Compound, Method, E_final − E_initial for the jump [eV], Energy barrier for the hop [eV]
"Ge diffusion along the Si²⁺-O-Si⁴⁺ path (across 15, Si-O-Si bond angle 142°) at a rough SiO₂/Si(001) interface strained by -4.5%", PET-MAD (a learned potential), 0.763, 1.54
"hydrogen diffusion step along Si⁰–Si¹⁺–O in SiO₂/Si(110) interface model D (entry 16, d(Si–Si) = 2.34 Å, ∠Si–O–Si = 128°)", PET-MAD (a learned potential), -0.439, 0.396
B hopping along O-Si⁴⁺-O in amorphous SiO2 with an oxygen vacancy (around 58: Si-O-Si 127° and 158°), PET-MAD (a learned potential), 0.746, 1.79
"boron atom moving along the Ge–N–Si²⁺ linkage, with germanium in place of one Si²⁺ and nitrogen in place of oxygen, at the +7.0% strained interface between Si(001) and SiO₂ (across site 14 of model A, Si–O–Si bond angle of 142°)", PET-MAD (a learned potential), 0.548, 2.22
"S jump along Si(0)-Si(2+)-O in model A of the SiO₂/Si(001) interface (entry 12, with Si-Si bond length 2.33 Å and Si-O-Si bond angle 138°)", PET-MAD (a learned potential), 0.839, 1.54
"oxygen diffusion via Si⁰ → Si²⁺ → O at a +5.0%-strained Si(001)–SiO₂ interface (model A, entry site 30, Si–Si distance of 2.39 Å, Si–O–Si bond angle of 141°)", PET-MAD (a learned potential), 4.89, 5.00
"Ga migration along O-Al-O (Al substituting for Si⁴⁺) at the Si(110)/SiO₂ interface (model C, around site 9, Si-O-Si angles 133° and 155°)", PET-MAD (a learned potential), 3.03, 3.85
"N migration along the O–Si⁴⁺–O path in a-SiO₂ (model A, around site 2, Si–O–Si angles 119° and 171°)", HSE06, -0.0593, 2.69